DFT results

| Crystal | Symmetry | System | Method | Remark | Result |
|---|---|---|---|---|---|
| CsAg2BiS3 | No. 14 | - | hybrid DFT (HSE06) | - | calculated electronic band gap 1.74 eV |
| trirutile-type nickel antimonate | - | elements: metals | r²SCAN+U | - | formation energy of the most stable exchange antisite pair 2.45 eV |
| Cu48AlSn15 | No. 42 | - | DFT (r2SCAN) | - | shear modulus 47 GPa; Young's modulus of elasticity 125 GPa |
| LaAu2(10-11) surface | No. 191 | - | DFT (r2SCAN) | on (10−11), N next to La, H to Au and La | activation barrier Ea for NH3(ads) dissociation calculated with the r2SCAN functional 1.04 eV; r2SCAN E_act for surface dissociation of NH3 (gas-phase initial state) 0.16 eV; energy of dissociatively adsorbed NH3 with adjacent fragments, using the r²SCAN functional -1.09 eV; TS energy for NH3 bond scission calculated with the r2SCAN meta-GGA 0.157 eV |
| Zr15VSi16 | No. 8 | - | DFT (r2SCAN) | - | bulk modulus B 144 GPa |
| InAl8 | No. 139 | - | DFT (r2SCAN) | - | V/N 17.0 Å^3/atom |
| Ca4TiN4 | No. 2 | neutral nitrogen vacancy defect, nitrogen-rich environment | DFT (r2SCAN) | - | energy of formation 3.35 eV |
| Mo2RhB2 | Pnnm | - | DFT (r2SCAN) | - | V/N 11.1 Å^3/atom |
| Dy2MgSe4 | No. 227 | - | DFT (r2SCAN) | - | ρ 5.65 g/cm^3; E_compound − E_competing phases 3 meV per atom |
| Li3Ni4Ga2 | No. 164 | - | DFT (r2SCAN) | - | net spin moment 0.00 μB per atom |
| chromium gallium carbide MAX phase | - | - | DFT (LDA) | - | formation energy -0.22 eV per atom |
| Ta2ZnGa5 | P-4m2 | (110) surface | DFT (r2SCAN) | - | work function φ 4.27 eV |
| BiSb3Te3 | No. 166 | - | r²SCAN+D4 | - | elongation of the equilibrium morphology 1; particle flatness (Wulff model) 3.13; area fraction of the dominant facet family in the Wulff shape 61 %; average surface energy γ_avg of the Wulff particle 0.25 J/m²; energy of formation for a particle 5 nanometres in size -0.049 eV per atom |
| ordered Mg0.5Zn0.5Se | No. 122 | - | hybrid DFT (HSE06) | - | calculated minimum direct band gap 3.01 eV; calculated band gap with SOC 2.88 eV |
| CuGa3As2Se2 | No. 115 | - | r²SCAN+rVV10 | - | elongation of the equilibrium morphology 1; particle flatness (Wulff model) 1.68; area fraction of the dominant facet family in the Wulff shape 49 %; average surface energy γ_avg of the Wulff particle 0.70 J/m²; energy of formation for a particle 5 nanometres in size -0.364 eV per atom; sphericity Ψ of the equilibrium particle shape 0.90 |
| AgV2O6 | P-1 | - | hybrid DFT (HSE06) | - | V/N 14.0 Å^3/atom |
| NaBa8Ag7Te8F8(102) surface | No. 119 | - | r²SCAN+rVV10 | may be polar | γ_surf 0.59 J/m² |
| TiAlGe(111) surface | No. 63 | - | DFT (r2SCAN) | - | work function φ 4.15 eV |
| Sr2Hf7O16 | No. 148 | - | PBE0 | - | formation energy -3.58 eV per atom |
| ordered Ga0.75Al0.25N | No. 6 | - | r²SCAN+rVV10 | - | formation energy -0.95 eV per atom |
| ZnGaSnSb3 | Imm2 | - | DFT (r2SCAN) | - | ρ 5.58 g/cm^3; E_compound − E_competing phases 31 meV per atom; atomisation energy per atom 2.64 eV per atom; total DOS at the Fermi energy 0.00 per eV per atom |
| ZnSnSbP | No. 24 | - | DFT (r2SCAN) | - | net spin moment 0.00 μB per atom |
| ScZnGa2(101) surface | No. 123 | - | DFT (LDA) | - | work function φ 4.23 eV |
| Sc4Sn3(611) surface | No. 220 | - | DFT-PBEsol | - | γ_surf 1.33 J/m² |